{"formula": "tetragonal Ba2MgGa4Al3", "sg": "P-4m2", "case": "neutral Ba-site vacancy, 30-atom supercell", "xc": "HSE06", "near-Fermi-level density of states (DOS, window half-width ≈ 0.4 eV) [states/eV per atom]": 0.309}
{"formula": "CuMn4GaSe8", "sg": "I-4m2", "case": "neutral N interstitial, 28-atom cell", "xc": "PBEsol", "near-Fermi-level density of states (DOS, window half-width ≈ 0.4 eV) [states/eV per atom]": 0.632, "spin polarization near the Fermi level [%]": -9.62, "net spin magnetic moment per cell [μ_B]": 26.12, "largest atomic spin magnetic moment [μ_B]": 3.475}
{"formula": "trigonal Zr3Ta3Al2C4", "sg": "P3m1", "case": "neutral antisite Al on the Ta sublattice (site 2 of 3), 36-atom supercell", "xc": "HISS", "near-Fermi-level density of states (DOS, window half-width ≈ 0.4 eV) [states/eV per atom]": 0.262}
{"formula": "hexagonal RuBr3", "sg": "P63/mcm", "xc": "HSE12s", "near-Fermi-level density of states (DOS, window half-width ≈ 0.4 eV) [states/eV per atom]": 0.294}
{"formula": "tetragonal Mg2Sc2Co", "sg": "I4/mmm", "xc": "PBEsol", "near-Fermi-level density of states (DOS, window half-width ≈ 0.4 eV) [states/eV per atom]": 0.633, "spin polarization near the Fermi level [%]": 0.57, "largest atomic spin magnetic moment [μ_B]": 0.691}
{"formula": "trigonal Ti2CN", "sg": "P3m1", "case": "substitutional Mo impurity at the Ti site (site 1 of 6), 1 out of 24", "xc": "r2SCAN+SOC", "near-Fermi-level density of states (DOS, window half-width ≈ 0.4 eV) [states/eV per atom]": 0.331}
{"formula": "tetragonal InGaSn2", "sg": "P4/mmm", "case": "substitutional Zn impurity at the In site, 1 out of 8", "xc": "HSE06", "remark": "doubtful: the cells may differ in a second way, such as a distortion that only some of them made, so their differences needn't come from the stated change", "near-Fermi-level density of states (DOS, window half-width ≈ 0.4 eV) [states/eV per atom]": 0.433}
{"formula": "hexagonal Zr2Cr3Si", "sg": "P63/mmc", "xc": "optB86b-vdW", "near-Fermi-level density of states (DOS, window half-width ≈ 0.4 eV) [states/eV per atom]": 0.917}
{"formula": "Pd12In3Sb", "sg": "P4/mmm", "xc": "OFR2", "near-Fermi-level density of states (DOS, window half-width ≈ 0.4 eV) [states/eV per atom]": 0.647}
{"formula": "Hf2NbTe6", "case": "neutral Te-site vacancy (next to 1 Hf and 2 Nb) in a sheet, 27-atom supercell", "xc": "r2SCAN", "near-Fermi-level density of states (DOS, window half-width ≈ 0.4 eV) [states/eV per atom]": 0.373}
{"formula": "trigonal Sc3AgAl3Ge2", "sg": "P31m", "case": "neutral antisite Al on the Sc sublattice, 27-atom supercell", "xc": "MN12-SX", "near-Fermi-level density of states (DOS, window half-width ≈ 0.4 eV) [states/eV per atom]": 0.367}
{"formula": "YGa4Al", "sg": "Pmma", "xc": "r2SCAN", "near-Fermi-level density of states (DOS, window half-width ≈ 0.4 eV) [states/eV per atom]": 0.332}